With r2SCAN (Freysoldt), we obtain for threefold-coordinated oxygen vacancy adjacent to Zr and Al in polar HfO2 at Δμ(O) = −2 eV a thermal ionisation energy of the first trapped electron of 1.71 eV, a relaxation energy of the first added electron of 1.04 eV and a binding energy E_bind of 1.22 eV.